DFT results

We ran HSE06 on the (010) facet of K2NaGaP2 in Ibam (K-terminated, with P beneath, from the bulk band edges) and found that its CBM depth below vacuum is 0.2 eV.
When the (010) facet of ordered CdTe0.75Se0.25 in Pmm2 (CdTe-terminated, with CdTe and CdTe beneath, from the bulk band edges) is calculated with r2SCAN+rVV10, the CBM depth below vacuum is 4.5 eV.
When the (001) facet of ordered Hf0.875Ti0.125O2 in P-1 (terminated by 2 O, with HfTi beneath, from the bulk band edges) is calculated with HSE06, the CBM depth below vacuum is 3.1 eV.
When the (110) facet of SrRh2F11 in I4/mcm (terminated by 4 F, with Rh2F4 beneath, from the bulk band edges) is calculated with HSE06, the CBM depth below vacuum is 9.2 eV.
When the (221) facet of LaCoB3O7 in Cmme (terminated by 2 O, with B beneath, from the bulk band edges) is calculated with r2SCAN+U, the CBM depth below vacuum is 3.0 eV.
We ran r2SCAN+U on the (10-14) surface of BaMn(CO3)2 in R-3 (ending in O over O and O, from the bulk band edges) and found that its CBM depth below vacuum is 1.1 eV.
We ran HSE06 on the (0001) facet of PbSnTe2 in R-3m (terminated by a half layer of Sn, with Te beneath, from the bulk band edges) and found that its CBM depth below vacuum is 3.7 eV.
We ran r2SCAN+U on the (010) surface of CuNi3O4 in Cmmm (ending in CuNiO2 over O, from the bulk band edges) and found that its CBM depth below vacuum is 3.6 eV.
When the (010) surface of BiCuPtS3 in P212121 (ending in BiCuPtS3 over BiCuPtS3, from the bulk band edges) is calculated with r2SCAN, the CBM depth below vacuum is 4.6 eV.
When the (100) facet of minyulite (KAl2(PO4)2(OH)·4H2O) (H-terminated, with O beneath, from the bulk band edges) is calculated with r2SCAN+rVV10, the CBM depth below vacuum is 1.1 eV.
We ran HSE06 on the (001) facet of inverse spinel magnesium gallate in P4_122 (terminated by a half layer of Ga, with MgGaO4 beneath, from the bulk band edges) and found that its CBM depth below vacuum is 2.7 eV.
When the (110) facet of Sr4Ti3IrO12 in P4/m (terminated by 2 O, with Ti3IrO4 beneath, from the bulk band edges) is calculated with r2SCAN, the CBM depth below vacuum is 5.0 eV.
When the (110) facet of Tb3GaO6 in Cmc2_1 (O-terminated, with Tb beneath, from the bulk band edges) is calculated with HSE06 (remark: 4f levels left out), the CBM depth below vacuum is 0.9 eV.
When the (001) facet of NaPTeO5 in P-1 (O-terminated, with Na beneath, from the bulk band edges) is calculated with r2SCAN, the CBM depth below vacuum is 2.8 eV.
We ran r2SCAN on the (0001) facet of Mg3Nb6O11 in P-3m1 (Mg-terminated, with Mg and 3 O beneath, from the bulk band edges) and found that its CBM depth below vacuum is 3.1 eV.
We ran r2SCAN on the (100) facet of inverse spinel copper(II) gallate in Imma (terminated by a half layer of CuO2, with Ga2O2 beneath, from the bulk band edges) and found that its CBM depth below vacuum is 5.0 eV.